Computed values

r2SCAN+rVV10 gives a top In atom (originally bonded to 3 O and 3 F) carrying 2 OH (the surface has 2 F fewer) on F-covered bixbyite In2O3(111) with 3.4 F atoms per nm² (1.78 nm² surface cell) a Bader partial charge on the indium atom of 1.99 e, a total Bader charge on the ligands of -1.34 e, an outward atomic displacement of In of 0.03 Å, a shortest indium–surface bond length of 2.12 Å and a remaining back-bond count of the In atom to the surface of 4.